DFT results

Within DFT-r2SCAN, an O atom (bonded to 1 In, 1 Ga and 2 Zn; 3.07 Å from the defect) at interstitial H (charge -1; as a hydroxyl; nearest metals Zn at 2.5 Å, In at 2.7 Å, In at 2.8 Å, In at 3.0 Å and Zn at 3.1 Å) in amorphous In-Ga-Zn-O (In:Ga:Zn = 2:1:2) (remark: not checked against measurements; a learned potential made the glass; metals trap two of the electrons, and in HSE06 such forms are almost never as stable as charge +1; includes a lasting rearrangement of the glass; without the cell's charged background, about 0.2 eV higher per unit of positive charge; with the core hole its sign may differ) is found to have an initial-state O 1s binding-energy shift (relative to its element's mean in the defect-free film) of 0.04 eV and an initial-state O 1s binding-energy shift (relative to the same atom without the defect) of -0.43 eV. Within DD-r2SCAN, Fe at an interstitial site in monoclinic hafnium dioxide (spin-polarized, total moment 3 μB at charge state +3 and 4 μB at charge state +2) (remark: a lower electronic state was found; such values missed their lab check) is found to have a vertical emission energy if radiative (electron capture at charge +3) of 3.04 eV and a vertical photoionization energy (electron release from charge +2) of 5.84 eV.